Simulation summary

monoclinic ZrO2, pair made of a fluorine interstitial defect and an aluminum atom occupying a zirconium lattice site, charge -1, spin 1/2, about C1 symmetry, nucleus: Zr with 8 O at 2.05 to 2.36 Å, 2.23 Å from the atom with the most spin by DD-PBE0 on HSE06 geometries (remark: this charge is never the stable one; the isotropic part is numerically unsure by about 3 MHz; the isotropic part lacks core polarization) => isotropic ⁹¹Zr HFCC 12.9 MHz
ZrHfO4 in Pc, pair made of a tungsten atom occupying a hafnium lattice site and a carbon atom occupying an oxygen lattice site, polar orthorhombic phase, Hf and Zr in alternate (001) planes, charge -1, spin 1/2, on the O site with 1 Hf and 2 Zr at a mean 2.11 Å, about C1 symmetry, nucleus: Zr with 7 O at 2.04 to 2.24 Å, 3.41 Å from the atom with the most spin by HSE06 (remark: hardly checked against measurements for such a metal; the isotropic part is numerically unsure by about 3 MHz; the isotropic part lacks core polarization) => isotropic ⁹¹Zr HFCC -13.4 MHz